{"compound": "free-standing monolayer h-BN with a single B vacancy", "system": "in a periodic sheet of 71 atoms", "method": "r²SCAN+rVV10", "calculated gap between the filled and empty levels at Γ [eV]": 1.27}